{"compound": "CaBi2TiO6", "space_group": "R3, no. 146", "system": "Sb-on-Bi substitution (3-fold site), 1/6 substitution", "method": "DFT-r2SCAN", "theoretical largest energy gap near the Fermi level [eV]": 3.097, "theoretical gap between the highest occupied and lowest unoccupied levels [eV]": 3.097}
{"compound": "AlGeP", "space_group": "P3m1, no. 156", "system": "In-on-Ge substitution (next to 1 Al and 3 Ge), 1/8 substitution", "method": "DFT (LDA)", "remark": "doubtful: it includes the strain energy of another functional's geometry", "energy of substitution [eV]": 1.08}
{"compound": "ThSe2Cl2", "space_group": "C2/m", "method": "MGGAC", "theoretical energy band gap [eV]": 1.81}
{"compound": "Cu2CrS4", "system": "neutral missing Cr atom in a sheet, 28 atoms/cell", "method": "DFT-HSE06", "remark": "doubtful", "electron affinity [eV]": 5.30}
{"compound": "(110)-oriented CaPtAl4 surface", "space_group": "Cmcm, no. 63", "system": "film 8.1 angstroms in thickness", "method": "DFT-PBEsol", "remark": "doubtful: the cells may differ in a second way, such as a distortion that only some of them made, so their differences needn't come from the stated change", "vacuum work function [eV]": 3.74}
{"compound": "Ti2Ir2CoCuAl2", "space_group": "P-4m2, no. 115", "system": "neutral Cu on the Al site, 32 atoms/cell", "method": "DFT-PBEsol", "electronic DOS in a window of about ±0.4 eV centered on the Fermi energy [states/eV per atom]": 0.575, "spin polarization near the Fermi level [%]": 18.27, "total magnetic moment per cell [μB]": 3.856, "maximum site-projected spin moment [μB]": 0.950}
{"compound": "La2Ni4AgP3", "space_group": "P-4m2, no. 115", "system": "neutral La on the Ni site (site 1 of 3), pure-element reservoirs, 30-atom supercell", "method": "PET-OMat-S (machine-learned potential)", "formation enthalpy [eV]": 2.21}
{"compound": "CrPt4Cu3", "space_group": "C2/m, no. 12", "method": "DFT-r2SCAN", "electronic DOS in a window of about ±0.4 eV centered on the Fermi energy [states/eV per atom]": 0.617, "maximum site-projected spin moment [μB]": 3.025}
{"compound": "Al2SiTe", "space_group": "I-42d", "method": "DFT-HSE06", "average volume per atom [Å³ per atom]": 26.3}
{"compound": "Zr3O2", "space_group": "R-3c, no. 167", "method": "BLYP", "electronic DOS in a window of about ±0.4 eV centered on the Fermi energy [states/eV per atom]": 0.321}
{"compound": "Mg2RhCoSb2", "space_group": "C2/c, no. 15", "system": "Ir-on-Rh substitution, 1/4 substitution", "method": "DFT-r2SCAN", "electronic DOS in a window of about ±0.4 eV centered on the Fermi energy [states/eV per atom]": 0.419, "spin polarization near the Fermi level [%]": 5.18, "total magnetic moment per cell [μB]": 4.571, "maximum site-projected spin moment [μB]": 1.181}
{"compound": "Ag2Cu3In", "space_group": "P3m1, no. 156", "system": "Ni-on-Ag substitution (site 3 of 4), 1/16 substitution", "method": "HSEsol", "electronic DOS in a window of about ±0.4 eV centered on the Fermi energy [states/eV per atom]": 0.259}